An isolated sheet of MgS2C2O6F6 (space group R-3, rhombohedral) (layer count 2) was studied in HSE06+D3, where its theoretical smallest valence-to-conduction band gap at the same k-point equals 8.895 eV.

Hf on the Zr site in Ta3ZrC4 (space group Pmmm, orthorhombic) (1 out of 4) was studied in WC, where its D(E) averaged from about 0.4 eV below to about 0.4 eV above E_F equals 0.313 states/eV per atom.

Within DFT-LDA, Ag3NiCo4 (space group Cmmm, orthorhombic) is found to have a volume of 12.4 Å^3/atom.

Within DFT (r2SCAN), the (010) surface of InPd2 (space group Pnma, orthorhombic) (10.4 Å thick film) is found to have a D(E) averaged from about 0.2 eV below to about 0.2 eV above E_F of 0.387 states/eV per atom.

Ni on the Co site (site 1 of 2) in Co3C2Se2O10 (space group C2/m, monoclinic) (1 out of 6) was studied in PBEsol0, where its theoretical widest band gap in the vicinity of the Fermi level equals 4.155 eV, its theoretical highest occupied to lowest unoccupied eigenvalue gap equals 4.155 eV, its net spin magnetisation per cell equals 17 Bohr magnetons and its maximum local spin moment equals 2.699 Bohr magnetons.

The (101) surface of GaCu2La2 (space group P4/mbm, tetragonal) (5.2 Å thick film) was studied in N12, where its theoretical electronic band gap equals 0.00 eV.

Within HSE12, the (001) surface of CrAsSe (space group P213, cubic) (12.1 Å thick film) is found to have a maximum local spin moment of 3.230 Bohr magnetons.

Zn substituting for Cu in Co4NiCu (space group P-6) (1 in 6) was studied in DFT (PBEsol), where its ΔE_sub equals -0.26 eV.

Pu3Ga (space group Pm-3m) was studied in DFT (PBEsol) (remark: not the ground state), where its total magnetic moment per atom equals 4.04 μB/atom.

An isolated sheet of SnVSSe3 (space group Pm, monoclinic) (layer count 2) was studied in rVV10 (remark: doubtful: the cells may differ in a second way, such as a distortion that only some of them made, so their differences needn't come from the stated change), where its energy of cleavage equals 0.44 J/m2.

Within hybrid DFT (HSE06), Ge substituting for O in rhombohedral BaTiO3 (space group R3m) (1 in 21) is found to have a ΔE_sub of 9.58 eV.

Within DFT (r2SCAN), Ti substituting for Hf in Hf2Cr3Ir (space group P63/mmc) (8.33% Ti) is found to have a cell parameter a of 4.921 Å, a c lattice constant of 8.524 Å, a ⟨d_NN⟩ (dopant site, 16-fold coordination) of 2.949 Å and a volumetric strain based on volume per atom of -0.696 %.

Fe on the Si site in CdI2-type silicon disulfide (1 out of 9) was studied in PBEsol+SOC, where its net spin magnetisation per cell equals 1.998 Bohr magnetons, its maximum local spin moment equals 1.728 Bohr magnetons and its max. abs. orbital moment on a single atom equals 0.167 Bohr magnetons.

Cu substituting for Ni in Li2NiO6I (space group R3) (1 in 4) was studied in DFT (r2SCAN), where its ΔE_sub equals 0.44 eV.

Within DFT (r2SCAN), the (11-20) surface of AcKSeTe (space group R3m, rhombohedral) (4.6 Å thick film) is found to have a γ_surf of 0.48 J/m2.

The (11-20) surface of InSiO3 (space group P-31m) (4.8 Å film) was studied in DFT (r2SCAN), where its ionization potential equals 7.44 eV.

Al on the Pt site (11-fold site) in diplatinum silicide (space group P31m, trigonal) (1 out of 18) was studied in hybrid DFT (HSE06) (remark: doubtful: the cell's symmetry or starting geometry may have kept it from a lower structure), where its ΔE_sub equals 0.35 eV.

Within HSEsol, the (100) surface of Pb2AcNaS4 (space group I4/mmm, tetragonal) (5.9 Å thick film) (remark: doubtful: it includes the strain energy of another functional's geometry) is found to have a γ_surf of 0.28 J/m2.

A thin (110)-oriented layer of SnCdSb2 (ca. 14 Å thick) was studied in HSEsol, where its ionization potential equals 4.91 eV.

Within DFT (PBEsol), Ni5Co4Fe4 (space group I4/m, tetragonal) is found to have a cell parameter a of 8.910 Å, a c lattice constant of 3.495 Å, a ρ of 9.008 g cm⁻³, an average nearest-neighbor distance of 2.442 Å and a shortest interatomic contact of 2.433 Å.

Within DFT (PBEsol), the (11-20) surface of RbGdO2 (space group R-3m) (3.5 Å film) is found to have an electron affinity χ of 1.38 eV.

Rh substituting for Ge in GeS2 (space group I-42d) (1 in 10) was studied in MS-B86bl (remark: doubtful: it includes the strain energy of another functional's geometry), where its ΔE_sub equals 2.19 eV.

Within optB88-vdW, NiRh2ScB (space group P4/mmm, tetragonal) is found to have a D(E) averaged from about 0.4 eV below to about 0.4 eV above E_F of 0.169 states/eV per atom.

Ga on the Al site in Al2Zr2Si2C5 (space group R-3m, rhombohedral) (25% Ga doping) was studied in SG4, where its D(E) averaged from about 0.4 eV below to about 0.4 eV above E_F equals 0.137 states/eV per atom.